r²SCAN gives Fr2TlEuF6 (space group Fm-3m, #225) a 6s-projected electron count per Tl site in the occupied bands of 1.8, an occupied Tl 6s band centre relative to the VBM of -2.42 eV, a 6p-projected electron count per Tl site in the occupied bands of 0.5, an occupied Tl 6p band centre relative to the VBM of -4.03 eV, a 5d-projected electron count per Eu site in the occupied bands of 1.1 and an occupied Eu 5d band centre relative to the VBM of -3.75 eV. r2SCAN+rVV10 predicts that C14H12F2N2O3 (space group P-1, #2) has a 2p-projected electron count per N site in the occupied bands of 3.8, an occupied N 2p band centre relative to the VBM of -6.92 eV, a 2p-projected electron count per F site in the occupied bands of 5.3 and an occupied F 2p band centre relative to the VBM of -6.21 eV. r²SCAN predicts that PdCu14As (space group Amm2, #38) has a 4p-projected electron count per As site in the occupied bands of 3.9 and a normalized first moment of the occupied As 4p projected density of states about E_F of -5.08 eV. r²SCAN gives Sc3Hf4NbN8 (space group R-3m, #166) a 2p-projected electron count per N site in the occupied bands of 4.2 and a normalized first moment of the occupied N 2p projected density of states about E_F of -5.31 eV. r²SCAN predicts that Pd12AuB4 (space group Im-3, #204) has a 4d-projected electron count per Pd site in the occupied bands of 9.2, a normalized first moment of the occupied Pd 4d projected density of states about E_F of -2.94 eV, a 5d-projected electron count per Au site in the occupied bands of 9.7, a normalized first moment of the occupied Au 5d projected density of states about E_F of -3.90 eV, a 2p-projected electron count per B site in the occupied bands of 2.3 and a normalized first moment of the occupied B 2p projected density of states about E_F of -4.67 eV. r²SCAN predicts that Y6CoAs2 (space group Imm2, #44) has a 4d-projected electron count per Y site in the occupied bands of 2.1, a normalized first moment of the occupied Y 4d projected density of states about E_F of -1.78 eV, a 3d-projected electron count per Co site in the occupied bands of 7.8, a normalized first moment of the occupied Co 3d projected density of states about E_F of -1.83 eV, a 4s-projected electron count per As site in the occupied bands of 1.5 and a normalized first moment of the occupied As 4s projected density of states about E_F of -11.24 eV. r²SCAN predicts that LaPdGa5 (space group P4/mmm) has a 4s-projected electron count per Ga site in the occupied bands of 1.2, a normalized first moment of the occupied Ga 4s projected density of states about E_F of -6.12 eV, a 4p-projected electron count per Ga site in the occupied bands of 1.9 and a normalized first moment of the occupied Ga 4p projected density of states about E_F of -3.33 eV. r²SCAN predicts that La5Ru2Sb (space group I4/mcm, #140) has a 5d-projected electron count per La site in the occupied bands of 2.1, a normalized first moment of the occupied La 5d projected density of states about E_F of -1.95 eV, a 4f-projected electron count per La site in the occupied bands of 0.2, a normalized first moment of the occupied La 4f projected density of states about E_F of -1.52 eV, a 4d-projected electron count per Ru site in the occupied bands of 7.4 and a normalized first moment of the occupied Ru 4d projected density of states about E_F of -1.93 eV. r²SCAN gives Zr2ON2 (space group P1, #1) a 4d-projected electron count per Zr site in the occupied bands of 1.9, an occupied Zr 4d band centre relative to the VBM of -3.19 eV, a 2p-projected electron count per O site in the occupied bands of 4.9, an occupied O 2p band centre relative to the VBM of -3.99 eV, a 2p-projected electron count per N site in the occupied bands of 4.2 and an occupied N 2p band centre relative to the VBM of -2.09 eV. r2SCAN+U predicts that Mn7Fe(PO4)12 (space group P1, #1) has a 3d-projected electron count per Mn site in the occupied bands of 4.7, a normalized first moment of the occupied Mn 3d projected density of states about E_F of -4.25 eV, a 3d-projected electron count per Fe site in the occupied bands of 5.6, a normalized first moment of the occupied Fe 3d projected density of states about E_F of -5.92 eV, a 3p-projected electron count per P site in the occupied bands of 1.0 and a normalized first moment of the occupied P 3p projected density of states about E_F of -5.12 eV. r²SCAN gives TlCaF5 (space group C2/c, #15) a 6s-projected electron count per Tl site in the occupied bands of 0.6, an occupied Tl 6s band centre relative to the VBM of -4.15 eV, a 6p-projected electron count per Tl site in the occupied bands of 0.5, an occupied Tl 6p band centre relative to the VBM of -2.04 eV, a 2p-projected electron count per F site in the occupied bands of 5.7 and an occupied F 2p band centre relative to the VBM of -1.08 eV. r²SCAN predicts that Pa3UN7 (space group Cmcm, #63) has a 5f-projected electron count per U site in the occupied bands of 2.7, an occupied U 5f band centre relative to the VBM of -1.58 eV, a 2p-projected electron count per N site in the occupied bands of 3.7 and an occupied N 2p band centre relative to the VBM of -2.27 eV. r²SCAN gives V2Cr4C3P3 (space group C2/c, #15) a 3d-projected electron count per V site in the occupied bands of 3.9, a normalized first moment of the occupied V 3d projected density of states about E_F of -3.11 eV, a 3d-projected electron count per Cr site in the occupied bands of 5.1, a normalized first moment of the occupied Cr 3d projected density of states about E_F of -2.92 eV, a 2p-projected electron count per C site in the occupied bands of 3.3 and a normalized first moment of the occupied C 2p projected density of states about E_F of -4.60 eV. r²SCAN predicts that V2Fe3Ru3 (space group R3m, #160) has a 3d-projected electron count per V site in the occupied bands of 3.8, a normalized first moment of the occupied V 3d projected density of states about E_F of -2.52 eV, a 3d-projected electron count per Fe site in the occupied bands of 6.6, a normalized first moment of the occupied Fe 3d projected density of states about E_F of -3.13 eV, a 4d-projected electron count per Ru site in the occupied bands of 7.4 and a normalized first moment of the occupied Ru 4d projected density of states about E_F of -3.04 eV. r²SCAN gives Zr2CBi (space group R-3m) a 4d-projected electron count per Zr site in the occupied bands of 3.0, a 2p-projected electron count per C site in the occupied bands of 3.3, a normalized first moment of the occupied C 2p projected density of states about E_F of -3.56 eV, a 6s-projected electron count per Bi site in the occupied bands of 1.7, a normalized first moment of the occupied Bi 6s projected density of states about E_F of -11.61 eV and a 6p-projected electron count per Bi site in the occupied bands of 3.5. r²SCAN gives Ac2SiO4(CO3) (space group P-1, #2) a 2p-projected electron count per C site in the occupied bands of 1.4, an occupied C 2p band centre relative to the VBM of -6.05 eV, a 2p-projected electron count per O site in the occupied bands of 4.8 and an occupied O 2p band centre relative to the VBM of -2.44 eV.